First-principles data

| Formula | Symmetry | Theory | Result |
|---|---|---|---|
| Cs5IrO6 | C2/m | r2SCAN | average QTAIM charge of Cs 0.83 e; average QTAIM charge of Ir 2.37 e; average QTAIM charge of O -1.09 e |
| Zn2In2Sn | P2/m | r2SCAN | average QTAIM charge of Zn -0.10 e; average QTAIM charge of In 0.19 e; average QTAIM charge of Sn -0.18 e |
| Y10Mg3Ni | P63/mmc | r2SCAN | average QTAIM charge of Y 0.75 e; average QTAIM charge of Ni -2.93 e |
| RbTaTeO6 | Imma | r2SCAN | average QTAIM charge of Rb 0.92 e; average QTAIM charge of Ta 3.08 e; average QTAIM charge of Te 3.54 e; average QTAIM charge of O -1.26 e |
| Sc2HfRh | Cmcm | r2SCAN | average QTAIM charge of Sc 1.33 e; average QTAIM charge of Hf -0.10 e; average QTAIM charge of Rh -2.56 e |
| Mg6Ni7Al16 | Fm-3m | r2SCAN | average QTAIM charge of Mg 1.53 e; average QTAIM charge of Ni -3.72 e; average QTAIM charge of Al 1.05 e |
| Sr2Au3Al6 | P-62m | r2SCAN | average QTAIM charge of Sr 1.41 e; average QTAIM charge of Au -2.74 e; average QTAIM charge of Al 0.90 e |
| TiVCo | Cmcm | r2SCAN | average QTAIM charge of Ti 1.21 e; average QTAIM charge of V 0.16 e; average QTAIM charge of Co -1.37 e |
| SrYMg2 | P4/mmm | r2SCAN | average QTAIM charge of Sr 1.10 e; average QTAIM charge of Y 0.98 e; average QTAIM charge of Mg -1.04 e |
| ZrSnO4 | Cmmm | r2SCAN | average QTAIM charge of Zr 2.72 e; average QTAIM charge of Sn 2.61 e; average QTAIM charge of O -1.33 e |
| TlMnSbSe3 | P21/m | r2SCAN+rVV10 | average QTAIM charge of Tl 0.58 e; average QTAIM charge of Mn 1.03 e; average QTAIM charge of Sb 1.03 e; average QTAIM charge of Se -0.88 e |
| CsLa3CBr6 | C2/m | r2SCAN+rVV10 | average QTAIM charge of Cs 0.87 e; average QTAIM charge of La 1.70 e; average QTAIM charge of C -1.42 e; average QTAIM charge of Br -0.76 e |
| Sr6Ga2RuO12 | C2/m | r2SCAN | average QTAIM charge of Sr 1.60 e; average QTAIM charge of Ga 1.99 e; average QTAIM charge of Ru 2.18 e; average QTAIM charge of O -1.31 e |
| YTi6Sn4 | R-3m | r2SCAN | average QTAIM charge of Y 1.57 e; average QTAIM charge of Ti 0.83 e; average QTAIM charge of Sn -1.64 e |
| La5RhS4 | I4/mmm | r2SCAN+rVV10 | average QTAIM charge of La 1.55 e; average QTAIM charge of Rh -1.62 e; average QTAIM charge of S -1.53 e |
| Ag2NiF8 | P2_1/c | r2SCAN+U | average QTAIM charge of Ag 1.55 e; average QTAIM charge of Ni 1.57 e; average QTAIM charge of F -0.58 e |
| C14H14N8NiO2 | P2_1/c | r2SCAN+rVV10 | average QTAIM charge of Ni 1.29 e; average QTAIM charge of C 0.28 e; average QTAIM charge of O -1.19 e; average QTAIM charge of N -0.51 e; average QTAIM charge of H 0.09 e |
| SnC5ONH4SCl | P-1 | r2SCAN+rVV10 | average QTAIM charge of N -0.74 e; average QTAIM charge of H 0.12 e; average QTAIM charge of Sn 1.25 e; average QTAIM charge of C 0.13 e; average QTAIM charge of O -0.72 e; average QTAIM charge of S -0.21 e |
| ScTeI | Pmmn | r2SCAN+rVV10 | average QTAIM charge of Sc 1.73 e; average QTAIM charge of Te -1.11 e; average QTAIM charge of I -0.62 e |
| CsPuO2(CO3) | P63/mmc | r2SCAN+U | average QTAIM charge of Cs 0.91 e; average QTAIM charge of Pu 2.53 e; average QTAIM charge of C 2.35 e; average QTAIM charge of O -1.16 e |
| LiTl2AcCl6 | P2_1/c | r2SCAN+rVV10 | average QTAIM charge of Li 0.92 e; average QTAIM charge of Tl 0.75 e; average QTAIM charge of Ac 2.24 e; average QTAIM charge of Cl -0.78 e |
| YNi2In3 | P6/mmm | r2SCAN | average QTAIM charge of Y 1.66 e; average QTAIM charge of Ni -0.58 e; average QTAIM charge of In -0.16 e |
| Hf3C2N | Immm | r2SCAN | average QTAIM charge of Hf 2.09 e; average QTAIM charge of C -2.17 e; average QTAIM charge of N -1.92 e |
| YPdGa2 | Cmcm | r2SCAN | average QTAIM charge of Y 1.68 e; average QTAIM charge of Pd -1.17 e; average QTAIM charge of Ga -0.26 e |
| RbPu4O12 | P-1 | r2SCAN+U | average QTAIM charge of Rb 0.86 e; average QTAIM charge of Pu 2.70 e; average QTAIM charge of O -0.97 e |
| PuB2C | R-3m | r2SCAN | average QTAIM charge of Pu 1.62 e; average QTAIM charge of B 0.36 e; average QTAIM charge of C -2.33 e |
| ZrPd14In | P4/mmm | r2SCAN | average QTAIM charge of Zr 1.84 e; average QTAIM charge of Pd -0.19 e; average QTAIM charge of In 0.88 e |
| Cr5Se6S2 | P-3m1 | r2SCAN | average QTAIM charge of Cr 1.27 e; average QTAIM charge of Se -0.77 e; average QTAIM charge of S -0.88 e |
| Li3GaGeO5 | Pna2_1 | r2SCAN | average QTAIM charge of Li 0.90 e; average QTAIM charge of Ga 1.92 e; average QTAIM charge of Ge 2.42 e; average QTAIM charge of O -1.41 e |
| GdBi2O4Br | P4/mmm | r2SCAN | average QTAIM charge of Gd 2.21 e; average QTAIM charge of Bi 1.87 e; average QTAIM charge of O -1.30 e; average QTAIM charge of Br -0.72 e |
| La2In3Ga | Pmm2 | r2SCAN | average QTAIM charge of La 1.44 e; average QTAIM charge of In -0.71 e; average QTAIM charge of Ga -0.76 e |
| CeRhH | Cmc21 | r2SCAN | average QTAIM charge of Ce 1.47 e; average QTAIM charge of Rh -1.00 e; average QTAIM charge of H -0.47 e |